DFT results

crystal & symmetry & theory & formation energy from the elements [eV/atom] \\
\hline
HfInIr$_2$ & I4/mmm & r²SCAN & -0.76 \\